Computed values

At the DFT (r2SCAN) level, Ir4TiLa2Ge3 (space group #115) shows a Ti NQCC (absolute value) of 9.58 MHz and a highest NQR transition frequency for Ti of 2.05 MHz.